Calculated properties

gas-phase dissociative ionization e⁻ + Zr(NHMe)(NMe2)3 → Zr(NHMe)(NMe2)2⁺ + NMe2 + 2 e⁻
functional: r2SCAN-D4//ωB97X-D3(BJ)
remark: not checked against measurements
thermochemical reaction threshold ΔE(0 K): 8.70 eV

gas-phase dissociative ionization e⁻ + BMe2Ph → BMePh + CH3⁺ + 2 e⁻
functional: ωB97M-V//ωB97X-D3(BJ)
remark: not checked against measurements
thermochemical reaction threshold ΔE(0 K): 14.24 eV

gas-phase ion-pair formation e⁻ + Hf(NMe2)(OH)3 → Hf(OH)3⁻ + NMe2⁺ (rearranged) + e⁻
functional: B2GP-PLYP-D3(BJ)//ωB97X-D3(BJ)
remark: not checked against measurements
thermochemical reaction threshold ΔE(0 K): 9.30 eV

the gas-phase dissociative ionization e⁻ + Hf(NMe2)3(OSiH3) → Hf(NMe2)2(OSiH3)⁺ + NMe2 + 2 e⁻
functional: B2GP-PLYP-D3(BJ)//ωB97X-D3(BJ)
remark: not checked against measurements
thermochemical reaction threshold ΔE(0 K): 9.78 eV

gas-phase ion-pair formation e⁻ + SiMe2(OtBu) → SiMe2⁻ + OtBu⁺ (rearranged) + e⁻
functional: CCSD(T)//ωB97X-D3(BJ)
remark: not checked against measurements
thermochemical reaction threshold ΔE(0 K): 9.32 eV

the gas-phase dissociative electron attachment e⁻ + PdMe2(PMe3) → PdMe(PMe3)⁻ + CH3
functional: B2GP-PLYP-D3(BJ)//ωB97X-D3(BJ)
remark: not checked against measurements
thermochemical reaction threshold ΔE(0 K): 0.44 eV

gas-phase dissociative ionization e⁻ + BMe2(CH2SiMe3) → BMe(CH2SiMe3)⁺ + CH3 + 2 e⁻
functional: PBE0-D3(BJ)//ωB97X-D3(BJ)
remark: not checked against measurements
thermochemical reaction threshold ΔE(0 K): 9.75 eV

gas-phase dissociative electron attachment e⁻ + SbMe2(OiPr) → SbMe(OiPr) + CH3⁻
functional: B2GP-PLYP-D3(BJ)//ωB97X-D3(BJ)
remark: not checked against measurements
thermochemical reaction threshold ΔE(0 K): 2.49 eV

gas-phase dissociative ionization e⁻ + VCl3(NHtBu) → VCl2(NHtBu) + Cl⁺ + 2 e⁻
functional: ωB97M-V//ωB97X-D3(BJ)
remark: not checked against measurements
thermochemical reaction threshold ΔE(0 K): 16.12 eV

gas-phase dissociative electron attachment e⁻ + Ge(NH2)(dmamp) → Ge(dmamp)⁻ (rearranged) + NH2, dmamp: 1-dimethylamino-2-methyl-2-propoxo
functional: B2GP-PLYP-D3(BJ)//ωB97X-D3(BJ)
remark: not checked against measurements
thermochemical reaction threshold ΔE(0 K): 3.42 eV

the gas-phase ion-pair formation e⁻ + SiCl3(StBu) → SiCl2(StBu)⁺ + Cl⁻ + e⁻
functional: CCSD(T)//ωB97X-D3(BJ)
remark: not checked against measurements
thermochemical reaction threshold ΔE(0 K): 7.92 eV

the gas-phase dissociative electron attachment e⁻ + GaCl2(hfac) → GaCl2 + hfac⁻, hfac: hexafluoroacetylacetonato
functional: ωB97M-V//ωB97X-D3(BJ)
remark: not checked against measurements
thermochemical reaction threshold ΔE(0 K): 0.36 eV

gas-phase ion-pair formation e⁻ + TeH(OtBu) → Te(OtBu)⁺ + H⁻ + e⁻
functional: ωB97M-V//ωB97X-D3(BJ)
remark: not checked against measurements
thermochemical reaction threshold ΔE(0 K): 9.77 eV

gas-phase ion-pair formation e⁻ + InMe(NEt2) → In(NEt2)⁺ + CH3⁻ + e⁻
functional: CCSD(T)//ωB97X-D3(BJ)
remark: not checked against measurements
thermochemical reaction threshold ΔE(0 K): 7.53 eV

gas-phase dissociative electron attachment e⁻ + GeHEt3 → GeEt3⁻ + H
functional: CCSD(T)//ωB97X-D3(BJ)
remark: not checked against measurements
thermochemical reaction threshold ΔE(0 K): 2.30 eV

the gas-phase dissociative electron attachment e⁻ + ScCp2Br → ScCp2⁻ + Br
functional: PBE0-D3(BJ)//ωB97X-D3(BJ)
remark: not checked against measurements; a ground state's spin is unsure
thermochemical reaction threshold ΔE(0 K): 4.25 eV

gas-phase ion-pair formation e⁻ + PH(NEt2)2 → P(NEt2)2⁺ + H⁻ + e⁻
functional: B2GP-PLYP-D3(BJ)//ωB97X-D3(BJ)
remark: not checked against measurements
thermochemical reaction threshold ΔE(0 K): 7.76 eV

gas-phase dissociative ionization e⁻ + BBr3(PMe3) → BBr3⁺ + PMe3 + 2 e⁻
functional: CCSD(T)//ωB97X-D3(BJ)
remark: not checked against measurements
thermochemical reaction threshold ΔE(0 K): 12.01 eV

gas-phase dissociative electron attachment e⁻ + Ta(NEt)I3 → Ta(NEt)I2 + I⁻
functional: CCSD(T)//ωB97X-D3(BJ)
remark: not checked against measurements
thermochemical reaction threshold ΔE(0 K): 0.49 eV

gas-phase dissociative ionization e⁻ + PH(NEt2)2 → PH(NEt2) + NEt2⁺ (rearranged) + 2 e⁻
functional: ωB97M-V//ωB97X-D3(BJ)
remark: not checked against measurements
thermochemical reaction threshold ΔE(0 K): 7.91 eV

the gas-phase dissociative electron attachment e⁻ + P(OH)(OiPr)2 → P(OiPr)2 + OH⁻
functional: r2SCAN-D4//ωB97X-D3(BJ)
remark: not checked against measurements
thermochemical reaction threshold ΔE(0 K): 2.65 eV

the gas-phase ion-pair formation e⁻ + Fe(CO)4(N2) → Fe(CO)3(N2)⁻ + CO⁺ + e⁻
functional: B2GP-PLYP-D3(BJ)//ωB97X-D3(BJ)
remark: not checked against measurements; the double hybrid and the other functionals disagree; spin-contaminated
thermochemical reaction threshold ΔE(0 K): 15.64 eV

the gas-phase ion-pair formation e⁻ + Cr(C2H4)(CO)5 → Cr(C2H4)(CO)4⁻ + CO⁺ + e⁻
functional: ωB97M-V//ωB97X-D3(BJ)
remark: not checked against measurements
thermochemical reaction threshold ΔE(0 K): 14.13 eV

the gas-phase ion-pair formation e⁻ + CuCp(CO) → Cu(CO)⁺ + Cp⁻ + e⁻
functional: CCSD(T)//ωB97X-D3(BJ)
remark: not checked against measurements
thermochemical reaction threshold ΔE(0 K): 8.96 eV